Crystal	Case	Theory	Remark	Stored energy of the relaxed damage [eV]
IGZO	O primary knock-on atom (PKA), layered, Ga/Zn-ordered structure, axes b < a < c, bonded to 3 In and 1 Zn, 182-atom cell at 0 K, kicked about 3° off [001], 60° from pointing at a bonded neighbour, on a line that passes 1.7 Å from the Zn atom 4.1 Å ahead, one trajectory after a recoil of 14.3 eV	HSE06 on r²SCAN geometries	not checked against measurements	6.02